Calculated properties

## ZnLa2P4 [P-4m2]
r²SCAN results
average Bader charge of La: 1.65 e
average Bader charge of Zn: 0.51 e
average Bader charge of P: -0.95 e

## C5H11CuN3O3 [P-1]
r2SCAN+rVV10 results
electron density-of-states effective mass: 20 m_0
N_c at room temperature: 2.2e+21 per cm³
ΔE to next CB (same spin): 1.64 eV
density of states effective mass of holes: 21 m_0
valence-band effective DOS at room temperature: 2.4e+21 per cm³
separation of the two highest valence bands in the VBM spin channel: 0.26 eV

## Al3PrBr12 [P3121]
r2SCAN+rVV10 results
ratio of bulk to shear moduli (K/G): 2.00
longitudinal speed of sound: 2.15 km/s
shear sound velocity: 1.18 km/s
mean sound speed: 1.31 km/s
θ_D: 119 K
minimum phonon thermal conductivity: 0.23 W/m-K

## Ir2P (diiridium phosphide) [Fm-3m]
r²SCAN results
average Bader volume of Ir: 16.3 Å^3
average Bader volume of P: 10.2 Å^3

## Zn2HgCs2H6 [P-1]
r²SCAN results
E_form: -0.19 eV/atom

## Al6Sc2Y [P6/mmm]
r²SCAN results
shortest Al–Al bond length: 2.54 Å
nearest-neighbour Sc–Al distance: 3.06 Å
nearest-neighbour Y–Al distance: 3.09 Å

## Pu2O2CN2 [P-3m1]
HSE results
computed direct gap E_g^dir: 2.97 eV

## Na2KSbCl6 [R3]
r2SCAN+rVV10 results
number of electrons in occupied 3p states per K atom: 6.0
occupied K 3p band centre relative to the VBM: -11.95 eV
number of electrons in occupied 5s states per Sb atom: 1.9
occupied Sb 5s band centre relative to the VBM: -6.84 eV
number of electrons in occupied 5p states per Sb atom: 1.9
number of electrons in occupied 3p states per Cl atom: 5.6

## Ni4AlSi [C2/m]
r²SCAN results
unscreened free-carrier plasma energy ħω_p: 5.80 eV
lowest of the three principal unscreened plasma energies: 5.49 eV
lowest plasmon excitation energy: 18.94 eV
quasi-static Q_LSPR (−ε_1/ε_2) at 633 nm: 0.47
opaque-surface solar absorptance α_sol: 38 %
daylight transmittance of a 10 nm film: 40 %

## ScCoPdZn [F-43m]
r²SCAN results
E_form: -0.46 eV/atom

## Pu2AgK2S6 [C2/m]
r2SCAN+rVV10 shifted to the HSE06 gap results
n(589 nm) at 8° from the a axis: 2.31
n_b(589 nm): 1.91
refractive index n for 589 nm light polarised almost normal to the a–b plane: 2.33

## PuPt3Rb2S6 [Fmmm]
r2SCAN+rVV10 results
E_form: -1.14 eV/atom